Calculated properties

TiAl3 (I4/mmm), bound P–vacancy pair, with the vacancy on the Ti site,, P coordination: 3 Ti + 9 Al, one Al atom shifted from Al site to Ti site / r2SCAN / Bader charge on P -1.69 e / QTAIM atomic basin volume of P 21.5 Å³
the aqueous cleavage of the Si-Ge bond of Si(GeH3)3-GeH3 (a cluster model of SiGe) by HF with H3O⁺, 3 further explicit waters, etchant at 1 mol/L, its parts already together, direct path with no adduct / ωB97M-V/SMD//B3LYP-D4 (remark: this method missed its lab check) / Gibbs free energy of the reactant complex relative to the separated reactants at 25 °C 30.1 kJ/mol / Gibbs free energy of the transition state (Si–F formation, Si–Ge cleavage, 3 H transfers) relative to the separated reactants at 25 °C 143.3 kJ/mol / G(product complex) − G(separated reactants) at 25 °C -23.8 kJ/mol
single Al adatom on diamond(111):H with every top C atom bearing one H / HSE06//r2SCAN+rVV10 (remark: the same calculation in r2SCAN+rVV10 missed its lab check on barriers; a lower point lies beside this saddle) / ΔE_hop, easy direction 0.000 eV
Ca adatom on free-standing 1H-MoS2 monolayer with a θ = 21.8° 5-7 tilt GB featuring Mo-Mo bonds / rev-vdW-DF2 on r2SCAN+rVV10 geometries (remark: the same calculation in r2SCAN+rVV10 missed its lab check; the saddle is unconfirmed) / transition-state energy for penetration relative to the free atom 0.86 eV / energy difference between the penetration transition state and an adatom on the pristine sheet, positive if the transition state is higher 2.21 eV
4H-SiC, Si-site Au (Au_{Si}), 4H polytype, charge 0, spin 3/2, on the hexagonal site of Si, about C3v symmetry, nucleus: Si with 4 C at 1.85 to 1.89 Å, 3.11 Å from the atom with the most spin, mean of 6 alike / PBEsol on HSE06 geometries (remark: the isotropic part lacks core polarization) / ²⁹Si isotropic hyperfine coupling constant 0.96 MHz / silicon-29 dipolar hyperfine coupling constant (A∥ − A_iso)/2 -0.37 MHz
elementary step CH3CH2CH2CH2* → CH3CH2CH2CH* + H* on the Si-terminated ZrSi2(021) surface, axes c < a < b / rev-vdW-DF2 / r(C···H) of the scissile bond in the transition structure 1.81 Å / absolute value of the transition-state imaginary frequency, frozen slab 856 cm-1 / net charge on the adsorbate at the saddle point (Bader partitioning) -1.17 e / zero-point energy correction to the forward activation energy -0.16 eV
IrF5 adsorbed on the Ir(100) surface / rev-vdW-DF2 (remark: this method missed its lab check) / Ead (negative = bound) -4.16 eV / E_form (ref. Ir(s), HF(g), H2(g)) 2.17 eV
monoclinic HfO2, Sn–Cu defect pair (Sn_{Hf}–Cu_{i}), charge +2, spin 1/2, about C1 symmetry, nucleus: Sn with 7 O at 2.03 to 2.37 Å and 1 Cu at 2.53 Å, part of the defect, 2.53 Å from the atom with the most spin / HSE06 (remark: the isotropic part lacks core polarization) / tin-119 hyperfine tensor eigenvalue with the smallest absolute value 26.4 MHz / principal ¹¹⁹Sn hyperfine coupling constant of intermediate magnitude 28.8 MHz / largest-magnitude ¹¹⁹Sn A-tensor principal component 31.2 MHz
In4AsP3 (P-43m), Bi on P's site, an ordered alloy, in the growth that favours it most, with chemical potentials relative to the elements of 0 eV for Bi and -0.62 eV for P / r2SCAN+rVV10 with HSE06 band edges (remark: not converged with the cell's size; not checked against measurements) / formation energy in the +1 charge state with the Fermi level at the valence band maximum 0.64 eV
SiH3(NMe2) adsorbed on Ge(100)-(2×1), with one SH and one H on each dimer, and every SH on the same side of the row, coverage 0.78 per nm², reacted: SiC2H10N (with H from the surface, unbound) / RPBE-D3//r2SCAN+rVV10 (remark: not checked against measurements; other products may be lower) / ΔE_ads, reactive, from the gas phase (exothermic < 0) -0.61 eV
(110) CuCl, reaction Cu* + Cl* + CH3SH(g) → Cu vacancy + Cu(SCH3)(g) + HCl(g) at a top Cu atom (originally bonded to 3 Cl), 1.60 nm^2 surface supercell / HSE06-D3(BJ)//r2SCAN+rVV10 (remark: r2SCAN+rVV10 missed its lab check on which materials etch; the whole slab distorted, so it may not be the real surface) / total reaction energy per atom removed 3.34 eV
amorphous In-Zn mixed oxide with a molar In-to-Zn ratio of 1:5, Zn atom (bonded to 4 O at 1.93 to 2.01 Å) (the lower in coupling of 2 such), defect-free quenched configuration #4 / r2SCAN with semicore states (remark: such values missed their lab check; a learned potential made the glass) / electric quadrupole interaction constant C_Q(⁶⁷Zn) -11.2 MHz
zinc-blende BAs, H interstitial (H_{i}), charge -1, C3v symmetry, local vibrational mode: the highest of 4, mainly a stretch of B-H / RPBE at r2SCAN's lattice / harmonic wavenumber for a supercell of 64 lattice sites with single-k-point sampling 2234 cm-1
clean Ge(001)-2×1, reaction SnH4(g) → SnH3* + H* (dissociative adsorption; SnH3 goes to the Ge atom and H to the Sn atom) at neighbouring atoms of two dimers in one row (bare Ge and bare Sn), 2.56 nm² cell / r2SCAN+rVV10 / ZPE correction to the activation barrier, relative to the adsorbed state -0.04 eV / ΔZPE of the transition state relative to the separated reactants -0.02 eV / ZPE contribution to the adsorption energy of the precursor state before reaction 0.03 eV / ΔZPE of reaction (separated reactants → product) 0.01 eV
(0001) face of beta-Si3N4 bearing 6.0 chlorine atoms and 6.0 NH groups per square nanometer, etch step (*N)SiCl3 + HCl(g) + H2O(g) → *NH + H2O(g) + SiCl4(g) (HCl breaking the last Si-N back bond, with H2O as the proton's relay; once the site has reacted with 2 HCl), supercell cross-section 1.50 nm² / transition-state theory on HSE06-D3(BJ)//r2SCAN+rVV10 (remark: r2SCAN+rVV10 missed its lab check on barriers; includes the strain of a crowded layer) / log10 of the elementary-step rate constant in s⁻¹ from the adsorbed state at T = 25 °C -14.2 / log10 of the elementary-step rate constant in s⁻¹ from the adsorbed state at T = 250 °C -3.6 / log10 of the elementary-step rate constant in s⁻¹ from the adsorbed state at T = 600 °C 2.0
the aqueous reaction CH3C(O)OOH + Si(OH)3(SbH2) → CH3COOH + Si(OH)3(OSbH2), undissociated molecules at 1 mol/L in pure water, no explicit solvent / r2SCAN-D4/SMD//B3LYP-D4 (remark: checked against only a few measurements) / G(products) − G(reactants) at 25 °C -419.7 kJ/mol
Ge (Fd-3m) with Be on 3.12% of the Ge sites (1.4×10²¹ cm⁻³), periodic array of neutral dopants, at the undoped r2SCAN lattice, no spin-orbit coupling, conduction band edge taken at L / r2SCAN (remark: the same calculation in HSE06 missed its lab check; the band edge that is followed isn't the host's outermost in this method) / calculated energy gap change of the dopant-free host with an equal number of holes in a homogeneous neutralizing background 0.030 eV
non-crystalline Ga2O3, O atom (bonded to 3 Ga; 3.22 Å from the defect) at interstitial H (charge -1; as H on metal; nearest metals Ga at 1.6 Å, Ga at 2.0 Å, Ga at 2.7 Å, Ga at 2.9 Å and Ga at 2.9 Å) / r2SCAN (remark: not checked against measurements; a learned potential made the glass; usually not the lowest form at this charge; without the cell's charged background, about 0.2 eV higher per unit of positive charge; with the core hole its sign may differ) / O 1s BE shift (initial state only) vs. mean O BE of the defect-free film 0.12 eV / ΔEB(O 1s, initial state) with respect to the same site in the defect-free cell 0.01 eV
gaseous SbCl3(PH3), name: trichloro(phosphine)antimony / G0W0@ωB97X-D3(BJ)//ωB97X-D3(BJ) (remark: not checked against measurements) / vertical ionization energy from occupied level 2 (counted from the HOMO, degenerate levels as one) 10.9 eV / vertical ionization energy from occupied level 3 (counted from the HOMO, degenerate levels as one) 11.4 eV / vertical ionization energy from occupied level 4 (counted from the HOMO, degenerate levels as one) 11.6 eV / vertical ionization energy from occupied level 5 (counted from the HOMO, degenerate levels as one) 12.1 eV / vertical ionization energy from occupied level 6 (counted from the HOMO, degenerate levels as one) 13.1 eV / vertical ionization energy from occupied level 7 (counted from the HOMO, degenerate levels as one) 13.8 eV
Ti_3 adsorbed on pristine β-Mo2N(001), lowest-energy structure found, unreacted with the surface / RPBE (remark: the same calculation in r2SCAN+rVV10 missed its lab check) / Eb = [n E_adatom/slab − E_cluster/slab − (n − 1) E_slab]/n 0.42 eV
amorphous phase of In-Ga-Zn-O with 3:2:1 cation stoichiometry, O atom (neighbours Ga at 1.80 Å (which has 4 O), In at 2.15 Å (6 O), In at 2.22 Å (6 O); 2.6 Å from the defect) at an O vacancy (charge 0; the missing O was bonded to 1 In, 2 Ga and 1 Zn; nearest metals Ga at 1.8 Å, In at 1.8 Å, Zn at 2.5 Å, Ga at 2.5 Å and Ga at 3.5 Å), broadening of 1 eV, energy axis shifted so the ZnO peak matches experiment / r2SCAN with half a core hole (remark: such values missed their lab check; a learned potential made the glass) / leading-edge position of the O K-edge XAS at σ_abs = 0.25 Mb 531.73 eV / O K-edge XAS intensity-weighted average energy (IWAE, 528–548 eV) 538.55 eV / oxygen K-edge absorption peak energy (1st of 3 peaks) 533.9 eV / E_peak (O K-edge XAS, 2nd of 3 peaks) 536.8 eV / oxygen K-edge NEXAFS peak position (3rd peak out of 3) 544.6 eV
hafnon (HfSiO4), F–vacancy defect pair (F_{O}–V_{Hf}), charge -3, atom: O with 1 Si at 1.58 Å and 1 Hf at 2.05 Å, 2.2 Å from the defect / r2SCAN ΔSCF (remark: such values missed their lab check) / O 1s binding energy shift with respect to the pristine bulk -2.19 eV / O 1s BE shift due to initial-state effects, relative to the perfect lattice -2.22 eV / core-hole screening component of the oxygen 1s XPS chemical shift vs. the defect-free crystal 0.03 eV
ordered Hf0.5Zr0.5O2 (P-1), Zr-site Rh (Rh_{Zr}), chemically ordered alloy / HSE06 (remark: this charge state isn't settled) / dNN(Rh–O) at q = +3 1.81 Å / off-centre displacement of the Rh atom at charge +3 0.43 Å / dNN(Rh–O) at q = +1 1.89 Å / off-centre displacement of the Rh atom at charge +1 0.20 Å / dNN(Rh–O) at q = 0 1.93 Å / off-centre displacement of the Rh atom at charge 0 0.21 Å
amorphous Ga-Zn mixed oxide with a molar Ga-to-Zn ratio of 1:2, O atom (bonded to 4 Zn; 3.64 Å from the defect) at an O vacancy holding one H (charge +1; as H on metal; the missing O was bonded to 4 Zn; nearest metals Zn at 1.7 Å, Zn at 1.9 Å, Zn at 2.1 Å, Zn at 2.4 Å and Zn at 3.4 Å) / HSE06 on r2SCAN geometries (remark: such values missed their lab check; a learned potential made the glass) / electric quadrupole coupling constant C_Q of the O-17 nucleus 2.39 MHz
H_i defect in amorphous In-Ta oxide, cation ratio In:Ta = 5:1 / DD-PBE0 (remark: a learned potential made the glass; not checked against measurements; single trapped electrons weren't searched, and may be lower in hybrids) / standard deviation of ε(+1/-1) across sites (hydride only for q = -1) 0.20 eV
CH2OH on acac-precovered Rh(111) (1.3 acac/nm²), 1.57 nm² cell, acac: acetylacetonate / optB88-vdW//rev-vdW-DF2 (remark: the same calculation in rev-vdW-DF2 missed its lab check on clean surfaces; the clean surface's cell may differ in width) / ΔE_ads relative to the clean surface (positive = weaker adsorption) -0.06 eV
perovskite SrZrO3 with 1 substitutional Ga_Zr and 1 interstitial H in 8 formula units, most favorable arrangement found, cell and ions relaxed, space group P1, referred to pseudo-cubic axes a ≤ b ≤ c / PBEsol (remark: not checked against measurements; includes local shifts around the defects) / avg. Zr polar shift ∥ a 0.000 Å / average polar displacement of Zr along b 0.003 Å / mean polar displacement Δ_Zr along c 0.020 Å
bare TiN(100), reaction SiH3* → SiH2* + H* (further dissociation; following SiH3(NiPr2) → SiH3* + NiPr2*; the grafted Si is bonded to no atom of the surface), 1.16 nm² cell / rev-vdW-DF2//r2SCAN+rVV10 (remark: not checked against measurements) / reaction energy 0.46 eV
C out-diffusion at the Ni/Si-terminated NiSi(111) surface, axes b < a < c, 1.3 C atoms/nm², from its most stable site 2.15 to 4.3 Å deep to that up to 2.15 Å deep / rev-vdW-DF2 (remark: not checked against measurements; not the effective barrier, as the route passes a lower minimum that would trap the atom) / transition-state energy relative to the initial state, excluding zero-point energy 0.76 eV
metathesis reaction TiH3F + AlH3 → TiH4 + AlH2F in the gas phase / ωB97M-V//ωB97X-D3(BJ) (remark: not checked against measurements) / 298 K reaction enthalpy 55.2 kJ/mol / ΔG_rxn (100 °C, 1 bar) 55.1 kJ/mol / ΔG_rxn (200 °C, 1 bar) 55.1 kJ/mol / ΔG_rxn (300 °C, 1 bar) 55.0 kJ/mol / ΔG_rxn (400 °C, 1 bar) 54.9 kJ/mol
bare NiAl(110), ordered monolayer of the carboxylic acid C7H5F9O2 (R-COOH → RCOO* + ½ H2, R = 1H,1H,2H,2H-perfluorohexyl), 2.47 molecules per nm², 2 per cell / rev-vdW-DF2 (remark: this kind of calculation missed its lab check) / film thickness from the topmost atom of the uncoated substrate to the topmost atom of the monolayer, ignoring hydrogen 8.5 Å
zinc-blende ZnSe (F-43m), Zn-site Bi (Bi_{Zn}) / DD-RSH-CAM / dNN(Bi–Se) at q = -1 2.76 Å / off-centre displacement of the Bi atom at charge -1 1.04 Å